NbP (I41md), neutral Nb vacancy, 36-atom cell, P-rich
functional: PBE
remark: doubtful: it includes the strain energy of another functional's geometry
E_f: 2.28 eV